Computed values

Crystal & System & Method & Result \\
\hline
third saddle point along the reaction coordinate for Si–Ge cleavage by OH⁻ in water (SiGe modeled as a SiH$_{2}$(GeH$_{3}$)-GeH$_{3}$ cluster) & 2 further explicit waters, etchant at 1 mol/L, associative path; at this point: H transfer & B3LYP-D4/C-PCM & Si–Ge_LG distance (LG: leaving group) 4.103 Å; magnitude of the imaginary wavenumber 1306 cm^-1 \\
first transition state in the aqueous oxidation of the Si-Ge bond of Si(OH)3-GeH3 (a cluster model of SiGe) by H2O2 with NH3 & 3 further explicit waters, etchant at 1 mol/L, its parts already together, multistep oxidation; at this point: Si-O forms & B3LYP-D4/C-PCM & Si–Ge_LG distance (LG: leaving group) 2.387 Å; magnitude of the imaginary wavenumber 148 cm^-1; r(Si–O, forming) 2.372 Å; bond angle between the attacking and departing groups 77 ° \\
TS3 of aqueous Si-Ge bond cleavage in SiH(GeH$_{3}$)$_{2}$-GeH$_{3}$ (a SiGe cluster model) by HF$_{2}$⁻ with NH$_{4}$⁺ & 3 further explicit waters, etchant at 1 mol/L, its parts already together, associative path; at this point: H transfer & B3LYP-D4/C-PCM & Si–Ge_LG distance (LG: leaving group) 4.057 Å; magnitude of the imaginary wavenumber 873 cm^-1 \\
the second transition state in the aqueous cleavage of the Si-Ge bond of Si(OH)2-Ge on an edge of a ten-atom cage cut from silicon and capped with H, as on a (100) face, with Si elsewhere (a cluster model of SiGe) by OH⁻ & 3 further explicit waters, etchant at 1 mol/L, associative path; at this point: Si-Ge breaks & B3LYP-D4/C-PCM & Si–Ge_LG distance (LG: leaving group) 3.004 Å; magnitude of the imaginary wavenumber 57 cm^-1 \\
first transition state in the aqueous cleavage of the Si-Ge bond of SiH3-GeH3 (a cluster model of SiGe) by F⁻ with NH4⁺ & 3 further explicit waters, etchant at 1 mol/L, its parts already together, associative path; at this point: Si-F forms & B3LYP-D4/C-PCM & Si–Ge_LG distance (LG: leaving group) 2.426 Å; magnitude of the imaginary wavenumber 112 cm^-1; r(Si–F, forming) 2.377 Å; bond angle between the attacking and departing groups 178 ° \\
INT2 for Si–Ge bond cleavage in Si(OH)$_{3}$-Ge(GeH$_{3}$)$_{3}$ (SiGe cluster model) by aqueous HF$_{2}$⁻ & 3 further explicit waters, etchant at 1 mol/L, associative path; at this point: with the bond broken and a new group on the center & B3LYP-D4/C-PCM & Si–Ge_LG distance (LG: leaving group) 4.210 Å; Si–F distance to the incoming group 1.611 Å; ∠(new bond, bond to LG) 101 ° \\
intermediate in the aqueous oxidation of the Si-Ge bond of SiH(GeH3)(OH)-GeH3 (a cluster model of SiGe) by H2O2 with F⁻ & 3 further explicit waters, etchant at 1 mol/L, its parts already together, multistep oxidation; at this point: adduct & B3LYP-D4/C-PCM & Si–Ge_LG distance (LG: leaving group) 2.405 Å \\
second TS in the Si-Ge bond-breaking reaction of the SiGe model cluster Si(GeH$_{3}$)(OH)$_{2}$-GeH$_{3}$ with HF$_{2}$⁻(aq) & 2 further explicit waters, etchant at 1 mol/L, associative path; at this point: Si-Ge breaks & B3LYP-D4/C-PCM & Si–Ge_LG distance (LG: leaving group) 3.152 Å; magnitude of the imaginary wavenumber 57 cm^-1 \\
third saddle point along the reaction coordinate for Si–Ge cleavage by HF$_{2}$⁻ in water (SiGe modeled as a Si(OH)F$_{2}$-GeH$_{3}$ cluster) & 3 further explicit waters, etchant at 1 mol/L, associative path; at this point: Si-Ge breaks & B3LYP-D4/C-PCM & Si–Ge_LG distance (LG: leaving group) 3.714 Å; magnitude of the imaginary wavenumber 46 cm^-1 \\
second activated complex formed as F⁻ breaks the Si–Ge bond of Si(OH)F$_{2}$-GeH$_{3}$ (a cluster mimicking SiGe) in aqueous solution & 3 further explicit waters, etchant at 1 mol/L, associative path; at this point: Si-Ge breaks & B3LYP-D4/C-PCM & Si–Ge_LG distance (LG: leaving group) 3.349 Å; magnitude of the imaginary wavenumber 87 cm^-1 \\
the first intermediate in the aqueous cleavage of the Si-Ge bond of SiH(GeH3)2-GeH3 (a cluster model of SiGe) by HF2⁻ with NH4⁺ & 3 further explicit waters, etchant at 1 mol/L, its parts already together, associative path; at this point: adduct & B3LYP-D4/C-PCM & Si–Ge_LG distance (LG: leaving group) 2.552 Å; Si–F distance to the incoming group 1.871 Å; ∠(new bond, bond to LG) 175 ° \\